{"compound": "substitutional N on Ge or Si sites at the Si/Si₀.₇₅Ge₀.₂₅(001) heterointerface", "system": "0.83·10¹⁴ at./cm²", "method": "r²SCAN", "remark": "another sort of site lies lower; the alloy is an ordered stand-in; a nearly equal site gives another shift", "energy of segregation to the interface from within Si₀.₇₅Ge₀.₂₅ [eV]": 0.02, "ΔE_seg (bulk Si → interface) [eV]": -0.12, "change in band lineup (Si minus Si₀.₇₅Ge₀.₂₅) [eV]": -0.01}